Calculated properties

[DFT-PBEsol] InGaAl2Sb4 [Pm], -0.5% uniaxial strain along [001]: lattice constant a = 7.633 Å, lattice constant b = 4.424 Å, lattice constant c = 7.609 Å, density = 4.966 g/cm³, mean distance to the nearest neighbour = 2.675 Å, shortest distance from Al to its first shell of neighbours = 2.656 Å
[LAK] AuSb2GaTe5 [P-3m1], P-3m1 order with 33% unlike pairs: density of states within about 0.4 eV of the Fermi level = 0.371 states/eV per atom